Within optB88-vdW//r2SCAN+rVV10, the reaction Hf(NEtMe)4 → C12H31HfN4* + H* (by C-H scission; Hf(NEtMe)4 = tetrakis(ethylmethylamido)hafnium) at a full inhibitor layer of aniline (bound by aniline → C6H6N* + ½ H2; 2.7 per nm²) on clean (110) facet of W (A = 1.48 nm² per cell) (remark: not checked against measurements; a product has no bond to the surface, and might desorb) is found to have a ΔE_rxn (separated reactants → adsorbed products) of -0.48 eV.
The reaction [C6H6N]* + Ru(EtCp)(NC4H4) → EtCp* + [C6H6N]Ru(NC4H4) (Ru(EtCp)(NC4H4) = (ethylcyclopentadienyl)(pyrrolyl)ruthenium) at a full inhibitor layer of aniline (bound by aniline → C6H6N* + ½ H2; 4.5 per nm²) on bare (100) face of TiN (A = 1.78 nm² per cell) was studied in optB88-vdW//r2SCAN+rVV10 (remark: not checked against measurements; from a constrained structure, not a true saddle; its electronic state is in doubt), where its barrier height measured from the adsorbed state equals 6.70 eV.
Within transition-state theory on optB88-vdW//r2SCAN+rVV10, the reaction [C7H17NO2Si]H* + Ru(EtCp)2 → [C7H17NO2Si]Ru(EtCp)* + EtCpH (Ru(EtCp)2 = bis(ethylcyclopentadienyl)ruthenium) at a full inhibitor layer of (3-aminopropyl)triethoxysilane (bound by APTES + H* → SiC7H18NO2* + C2H6O; 0.7 per nm²) on methylated amorphous SiO2 (a model of SiOCH), with 2.8 Si-CH3 and 1.4 OH per nm² (1.45 nm² cell, gas at 10 Pa) (remark: not checked against measurements; one patch of a glass that a learned potential made; the separated products may be too high; the slab may have a lower form; with estimated vibrations) is found to have an activation energy from the local Arrhenius slope for gaseous product desorption at 250 °C of 1.00 eV and a log10 k_des (k_des in s⁻¹) for the gaseous product at 250 °C of 9.5.
The reaction MoO2Cl2 → MoO2Cl* + Cl* at a full inhibitor layer of (dimethylamino)dimethyl(3,3,3-trifluoropropyl)silane (bound by SiMe2(C2H4CF3)(NMe2) → SiC7H15NF3* + ½ H2; 2.0 per nm²), less one molecule per cell, on clean (110) facet of Mo (1.54 nm² surface unit cell, gas-phase pressure of 10 Pa) was studied in transition-state theory on r2SCAN+rVV10 (remark: not checked against measurements; with estimated vibrations), where its log₁₀ of the forward reaction rate per surface site (s⁻¹) at 400 °C, back reaction ignored equals 4.2.
MoCl5 adsorbed on a full inhibitor layer of butylphosphonic acid (bound by BuPO3H2 + OH* → PC4H10O3* + H2O; 3.4 per nm²) on amorphous MoO3 slab with a surface OH density of 4.1 per nm², modeling the native oxide on molybdenum (A = 1.46 nm² per cell) was studied in optB88-vdW//r2SCAN+rVV10 (remark: not checked against measurements; includes a rearrangement of the surface; one patch of a glass that a learned potential made), where its molecular adsorption energy (negative if bound) equals -1.28 eV.
Within transition-state theory on rev-vdW-DF2//r2SCAN+rVV10, the reaction [C5H9O2]* + Ru(tmm)(CO)3 → [C5H9O2]Ru(tmm)(CO)2* + CO (Ru(tmm)(CO)3 = tricarbonyl(trimethylenemethane)ruthenium) at a full inhibitor layer of pivalic acid (bound by tBuCOOH → C5H9O2* + ½ H2; 3.4 per nm²) on bare Cu(111) (1.48 nm² cell, gas at 10 Pa) (remark: not checked against measurements; a higher saddle may lie on the way; an unconfirmed saddle; with estimated vibrations) is found to have a log10 of the rate constant from the adsorbed state in s⁻¹ at 250 °C of -15.8.
Within transition-state theory on HSE06-D3(BJ)//r2SCAN+rVV10, the reaction Cl* + Hf(MeCp)2Me(OMe) → Me* + Hf(MeCp)2Cl(OMe) (Hf(MeCp)2Me(OMe) = methoxo(methyl)bis(methylcyclopentadienyl)hafnium) on chlorinated monoclinic HfO2(-111), with 2.3 terminal Cl and 6.9 bridging Cl per nm² (1.31 nm² cell, gas at 10 Pa) (remark: not checked against measurements; includes the strain of a crowded layer) is found to have an activation energy from the local Arrhenius slope for gaseous product desorption at 250 °C of 0.76 eV and a log10 k_des (k_des in s⁻¹) for the gaseous product at 250 °C of 10.7.
The reaction [C6H12BO2]* + Ru(tmm)(CO)3 → [C6H12BO2]Ru(tmm)(CO)2* + CO (Ru(tmm)(CO)3 = tricarbonyl(trimethylenemethane)ruthenium) at a full inhibitor layer of pinacolborane (bound by HBpin + H* → BC6H12O2* + H2; 1.7 per nm²) on amorphous Si3N4 with surface densities of 4.3 NH2 and 4.3 NH per nm² (1.16 nm² surface unit cell, gas-phase pressure of 10 Pa) was studied in transition-state theory on ωB97M-V//r2SCAN+rVV10 (remark: not checked against measurements; its edge-sharing tetrahedra may be unusually reactive; one patch of a glass that a learned potential made; the slab has a lower form; with estimated vibrations), where its Arrhenius activation energy of the reaction from the adsorbed state at 250 °C equals 1.85 eV, its log10 of the rate constant from the adsorbed state in s⁻¹ at 250 °C equals -4.3, its log10 of the reverse rate constant in s⁻¹ at 250 °C equals 8.6 and its log10 of the reaction probability per impingement at T = 250 °C equals -16.8.
The reaction Ru(tmm)(CO)3 → C7H5O3Ru* + H* (by C-H scission; Ru(tmm)(CO)3 = tricarbonyl(trimethylenemethane)ruthenium) at a full inhibitor layer of octylphosphonic acid (bound by OctPO3H2 → PC8H18O3* + ½ H2; 5.7 per nm²) on bare Ru(0001) (1.57 nm² cell, gas at 10 Pa) was studied in transition-state theory on optB88-vdW//r2SCAN+rVV10 (remark: not checked against measurements; an inhibitor lifts off the surface, over an unknown barrier; from a constrained structure, not a true saddle; includes a rearrangement of the surface; the final products' energy is unknown; the inhibitors move aside, over an unknown barrier; with estimated vibrations), where its base-10 logarithm of the per-site net rate in s⁻¹ at 150 °C, assuming no competing reactions equals -101.9, its base-10 logarithm of the per-site net rate in s⁻¹ at 250 °C, assuming no competing reactions equals -82.7 and its base-10 logarithm of the per-site net rate in s⁻¹ at 350 °C, assuming no competing reactions equals -69.6.
The reaction Ru(chd)(CO)3 → RuC9H8O3* (in which its C bonds to the surface's O; Ru(chd)(CO)3 = tricarbonyl(1,3-cyclohexadiene)ruthenium) on Ru(0001) surface covered by disordered RuO2 with 3.8 OH/nm² (Ru native-oxide model) (A = 1.57 nm² per cell) was studied in r2SCAN+rVV10 (remark: this method missed its lab check on barriers; one patch of a glass that a learned potential made), where its ΔETS (vs. separated reactants) equals -0.68 eV.
The reaction MoO2Cl2 → MoOCl2(H)* + O* (in which the surface's Si-Ge bond parts, with what it took from the surface in brackets) at a full inhibitor layer of (dimethylamino)trimethylsilane (bound by SiMe3(NMe2) + H* → SiC3H9* + C2H7N; 3.3 per nm²), less one molecule per cell, on Si0.5Ge0.5(100) with OH on each dimer's Si and H on its Ge, on alternate sides of the row (A = 1.22 nm² per cell) was studied in optB88-vdW//r2SCAN+rVV10 (remark: not checked against measurements; a structure isn't fully relaxed; from a constrained structure, not a true saddle; one random arrangement of the alloy), where its ΔETS (vs. separated reactants) equals 0.41 eV, its barrier height measured from the adsorbed state equals 1.29 eV and its shift of the transition-state energy by the inhibitor, inhibited less uninhibited surface, each at its best site equals 0.52 eV.
The reaction Ru(chd)(CO)2* + H2 → Ru(chd)(CO)(H2)* + CO on a-Al2O3 (7.2 OH nm⁻²) bearing Ru(chd)(CO)2* from Ru(chd)(CO)3 → Ru(chd)(CO)2* + CO (1.11 nm² surface unit cell, gas-phase pressure of 10 Pa) was studied in transition-state theory on r2SCAN+rVV10 (remark: not checked against measurements; one patch of a glass that a learned potential made; the ligand could probably leave far faster unaided; the slab has a lower form), where its base-10 logarithm of the per-site net rate in s⁻¹ at 150 °C, assuming no competing reactions equals -16.5, its base-10 logarithm of the per-site net rate in s⁻¹ at 250 °C, assuming no competing reactions equals -12.4, its base-10 logarithm of the per-site net rate in s⁻¹ at 350 °C, assuming no competing reactions equals -9.6 and its base-10 logarithm of the per-site net rate in s⁻¹ at 450 °C, assuming no competing reactions equals -7.5.
Within r2SCAN+rVV10, the reaction Ta(NMe2)5 → Ta(NMe2)4* + NMe2* (Ta(NMe2)5 = pentakis(dimethylamido)tantalum) at a full inhibitor layer of aniline (bound by aniline → C6H6N* + ½ H2; 3.9 per nm²), less one molecule per cell, on bare cubic TaN(100), distorted (A = 1.54 nm² per cell) (remark: not checked against measurements; a product has no bond to the surface, and might desorb; its electronic state is in doubt; the ideal slab's distortion is peculiar to this cell) is found to have a ΔE_rxn (separated reactants → adsorbed products) of -0.30 eV.
Within transition-state theory on optB88-vdW//r2SCAN+rVV10, the reaction MoOCl3* + H2 → MoHOCl2* + HCl on amorphous TiO2 with an OH density of 4.1 per nm², holding the product of O-H* + MoOCl4 → O-MoOCl3* + HCl (1.46 nm² surface unit cell, gas-phase pressure of 10 Pa) (remark: not checked against measurements; an unconfirmed saddle; one patch of a glass that a learned potential made; with estimated vibrations) is found to have a base-10 logarithm of the per-site net rate in s⁻¹ at 150 °C, assuming no competing reactions of -6.6, a base-10 logarithm of the per-site net rate in s⁻¹ at 250 °C, assuming no competing reactions of -4.3, a base-10 logarithm of the per-site net rate in s⁻¹ at 350 °C, assuming no competing reactions of -2.8 and a base-10 logarithm of the per-site net rate in s⁻¹ at 450 °C, assuming no competing reactions of -1.7.
The reaction N-H* + Hf(NMe2)4 → N-Hf(NMe2)3* + HNMe2 (Hf(NMe2)4 = tetrakis(dimethylamido)hafnium) at a full inhibitor layer of (dimethylamino)trimethylsilane (bound by SiMe3(NMe2) + H* → SiC3H9* + C2H7N; 2.5 per nm²), less one molecule per cell, on amorphous Si2N2O surface terminated with 1.7 NH2, 3.4 OH and 3.4 NH groups per nm² (1.18 nm² surface unit cell, gas-phase pressure of 10 Pa) was studied in transition-state theory on rev-vdW-DF2//r2SCAN+rVV10 (remark: not checked against measurements; its edge-sharing tetrahedra may be unusually reactive; one patch of a glass that a learned potential made; the slab has a lower form; with estimated vibrations), where its log10 of the rate constant from the adsorbed state in s⁻¹ at 250 °C equals -9.2.
Within transition-state theory on rev-vdW-DF2//r2SCAN+rVV10, the reaction Ru(EtCp)2 → C14H17Ru* + H* (by C-H scission; Ru(EtCp)2 = bis(ethylcyclopentadienyl)ruthenium) at a full inhibitor layer of butylphosphonic acid (bound by BuPO3H2 → PC4H10O3* + ½ H2; 5.4 per nm²) on bare Co(0001) (1.47 nm² cell, gas at 10 Pa) (remark: not checked against measurements; a structure isn't fully relaxed; a surface atom is drawn up, over an unknown barrier; from a constrained structure, not a true saddle; the inhibitors move aside, over an unknown barrier; with estimated vibrations) is found to have a log10 of the rate constant from the adsorbed state in s⁻¹ at 250 °C of -42.3.
The reaction Ru(acac)2(CO)2 → Ru(acac)2(CO)* + CO (Ru(acac)2(CO)2 = bis(acetylacetonato)dicarbonylruthenium) on hydroxylated m-ZrO2(-111), bridging OH coverage 4.5 nm⁻² (1.33 nm² surface unit cell, gas-phase pressure of 10 Pa) was studied in transition-state theory on r2SCAN+rVV10 (remark: this method missed its lab check on sticking probabilities; crowded by its periodic images; includes a rearrangement of the surface; the adsorbed molecule has a nearly broken bond; with estimated vibrations), where its log10(A / s⁻¹) for the reaction from the adsorbed state at 250 °C equals 14.0 and its log10 of the rate constant from the adsorbed state in s⁻¹ at 250 °C equals -13.0.